We ran r2SCAN meta-GGA on Ta2BaO6 (P4/mmm) and found that its computed bandgap is 2.35 eV. Experimentally, Ta2BaO6 (orthorhombic) has a band gap of 4.1 eV.
When AlInO3 (R3m) (at 12 GPa) is calculated with MN12-SX, the computed bandgap is 3.69 eV.
When BeMgCsCl5 (P1) is calculated with DFT (PBEsol), the computed bandgap is 5.22 eV.
When CaBaN4 (C2) is calculated with HSE06 hybrid DFT, the computed bandgap is 0.00 eV.
We ran BEEF-vdW on YTaAs (I4/mmm) and found that its computed bandgap is 0.00 eV.
We ran MVS on MgHg2PbS4 (I-4) and found that its computed bandgap is 1.91 eV.
When GaIn3P2As2 (Amm2) is calculated with HSE06 hybrid DFT, the computed bandgap is 0.78 eV.
When HfAg2BeTe3Se (P1) is calculated with HSE06 hybrid DFT, the computed bandgap is 1.90 eV.
When SrLiSb (P-6m2) is calculated with DFT (PBEsol), the computed bandgap is 0.30 eV.
When Sn3Ti2S7Se3 (P3m1) (+1.5% uniaxial strain along [11-20]) is calculated with HSE06+D3(BJ), the computed bandgap is 0.71 eV.
We ran HSE12 on ZnPtBa (P6_3/mmc) and found that its computed bandgap is 0.00 eV.
We ran DFT (PBEsol) on MoGe2 (P6_222) and found that its computed bandgap is 0.00 eV. Experiment gives MoGe2 (phase not stated) a band gap of 0 eV (metallic, no gap).